Simulation summary

AuInTe2 (P2_1), (100) facet, d_slab = 20.5 Å / r²SCAN / electron affinity (EA): 4.68 eV